Computed values

Within PET-OMat-S+D3(BJ) (machine-learned potential), YScVAsO8 (I-4m2) is found to have a Hill-averaged shear modulus G_H of 52.40 GPa, a Hill Young's modulus E_H of 139.5 GPa, a c11 of 232.7 GPa, a c12 of 55.86 GPa, a c13 of 94.76 GPa and a c33 of 308.0 GPa.

Within MACE-MPA-0 (machine-learned potential), MnHf6P2 (P-62m, hexagonal) is found to have a Hill-averaged shear modulus G_H of 38.19 GPa, a Hill Young's modulus E_H of 105.0 GPa, a c11 of 162.8 GPa, a c12 of 134.2 GPa, a c13 of 113.6 GPa and a c33 of 206.8 GPa.

NiFe5 (P-1, triclinic) was studied in MEAM (force field), where its Hill-averaged shear modulus G_H equals 69.99 GPa, its Hill Young's modulus E_H equals 185.0 GPa, its Poisson's ratio ν_H in the Hill approximation equals 0.321, its speed of sound (longitudinal, polycrystalline) equals 5.767 km s⁻¹, its transverse wave speed c_T in a polycrystalline solid equals 2.958 km s⁻¹ and its θ_D from the mean sound velocity equals 434.6 K.

Ga6Pd2Ni2Ca (Amm2, orthorhombic) was studied in PET-OMat-S (machine-learned potential), where its Hill-averaged shear modulus G_H equals 27.79 GPa, its Hill Young's modulus E_H equals 76.22 GPa, its highest phonon frequency at q = 0 for the cell used in the calculation equals 214.2 cm⁻¹, its ΔE_mix vs. P-6m2 CaPd4Ga6 and P-6m2 CaNi4Ga6 equals -4.688 meV atom⁻¹, its Poisson's ratio ν_H in the Hill approximation equals 0.371 and its speed of sound (longitudinal, polycrystalline) equals 4.319 km s⁻¹.

PdTl2Cl6 (Fm-3m) was studied in PET-MAD-S 1.6 (machine-learned potential), where its Hill-averaged shear modulus G_H equals 9.17 GPa, its Hill Young's modulus E_H equals 23.60 GPa, its c11 equals 27.46 GPa, its c12 equals 13.93 GPa, its c44 equals 11.25 GPa and its Poisson's ratio ν_H in the Hill approximation equals 0.287.

V11Fe (Immm) was studied in SevenNet-l3i5 (machine-learned potential), where its Hill-averaged shear modulus G_H equals 50.46 GPa, its Hill Young's modulus E_H equals 137.3 GPa, its Poisson's ratio ν_H in the Hill approximation equals 0.361, its speed of sound (longitudinal, polycrystalline) equals 5.998 km s⁻¹, its transverse wave speed c_T in a polycrystalline solid equals 2.801 km s⁻¹ and its θ_D from the mean sound velocity equals 396.7 K.

Al3PAs2 (Cmc21, orthorhombic) was studied in SevenNet-0 (machine-learned potential), where its Hill-averaged shear modulus G_H equals 35.32 GPa, its Hill Young's modulus E_H equals 91.95 GPa, its Poisson's ratio ν_H in the Hill approximation equals 0.302, its Vickers hardness predicted by an empirical model equals 5.334 GPa, its speed of sound (longitudinal, polycrystalline) equals 6.230 km s⁻¹ and its transverse wave speed c_T in a polycrystalline solid equals 3.321 km s⁻¹.

MoWS2Se2 (Pmc21, orthorhombic) was studied in PET-OMat-S+D3(BJ) (machine-learned potential), where its Hill-averaged shear modulus G_H equals 36.61 GPa, its Hill Young's modulus E_H equals 90.11 GPa and its Poisson's ratio ν_H in the Hill approximation equals 0.231.

NiIr2Ru3 (P3m1, trigonal) was studied in SevenNet-l3i5 (machine-learned potential), where its Hill-averaged shear modulus G_H equals 80.81 GPa, its Hill Young's modulus E_H equals 220.5 GPa, its c11 equals 405.6 GPa, its c12 equals 234.3 GPa, its c13 equals 195.0 GPa and its c33 equals 381.3 GPa.

HgS (Cmc21, orthorhombic) was studied in MACE-MPA-0 (machine-learned potential), where its Hill-averaged shear modulus G_H equals 14.95 GPa, its Hill Young's modulus E_H equals 40.60 GPa, its Poisson's ratio ν_H in the Hill approximation equals 0.358, its speed of sound (longitudinal, polycrystalline) equals 3.080 km s⁻¹, its transverse wave speed c_T in a polycrystalline solid equals 1.450 km s⁻¹ and its θ_D from the mean sound velocity equals 161.6 K. When HgS (cinnabar, P3121) is measured, the longitudinal speed of sound is 2.4 km/s and the transverse speed of sound is 1.27 km/s. When HgS (phase not stated) is measured, the Debye temperature is 152 K (calorimetric, extrapolated to 0 K).

Within PET-OMat-S (machine-learned potential), SnPt2Sr5 (I4/mcm, tetragonal) is found to have a Hill-averaged shear modulus G_H of 16.45 GPa, a Hill Young's modulus E_H of 42.05 GPa, a c11 of 52.35 GPa, a c12 of 25.60 GPa, a c13 of 22.58 GPa and a c33 of 40.91 GPa.

Hg2SiS4 (I-42m, tetragonal) was studied in PET-OMat-S (machine-learned potential), where its Hill-averaged shear modulus G_H equals 12.55 GPa, its Hill Young's modulus E_H equals 33.16 GPa, its c11 equals 38.52 GPa, its c12 equals 23.03 GPa, its c13 equals 28.54 GPa and its c33 equals 45.45 GPa.

NiPt6Fe2 (Fmmm, orthorhombic) was studied in MACE-MPA-0 (machine-learned potential), where its Hill-averaged shear modulus G_H equals 83.16 GPa, its Hill Young's modulus E_H equals 222.8 GPa, its highest phonon frequency at q = 0 for the cell used in the calculation equals 244.5 cm⁻¹, its Poisson's ratio ν_H in the Hill approximation equals 0.340, its speed of sound (longitudinal, polycrystalline) equals 4.482 km s⁻¹ and its transverse wave speed c_T in a polycrystalline solid equals 2.208 km s⁻¹.

Within MACE-MPA-0 (machine-learned potential), MoTaN (R3m, rhombohedral) is found to have a Hill-averaged shear modulus G_H of 50.98 GPa, a Hill Young's modulus E_H of 143.2 GPa, a c11 of 344.8 GPa, a c12 of 197.3 GPa, a c13 of 200.4 GPa and a c33 of 368.7 GPa.

Within PET-MAD-S 1.6 (machine-learned potential), GaY6As2 (P-62m, hexagonal) (remark: doubtful: the cell is unstable against strain in DFT) is found to have a Hill-averaged shear modulus G_H of 33.57 GPa, a Hill Young's modulus E_H of 85.54 GPa, a c11 of 102.0 GPa, a c12 of 50.53 GPa, a c13 of 42.22 GPa and a c33 of 94.80 GPa.

Within PET-OMat-S (machine-learned potential), PtRh3Mn (P21/m, monoclinic) (remark: not the ground state) is found to have a Hill-averaged shear modulus G_H of 124.8 GPa, a Hill Young's modulus E_H of 302.9 GPa, a Poisson's ratio ν_H in the Hill approximation of 0.213, a speed of sound (longitudinal, polycrystalline) of 5.045 km s⁻¹, a transverse wave speed c_T in a polycrystalline solid of 3.046 km s⁻¹ and a θ_D from the mean sound velocity of 418.1 K.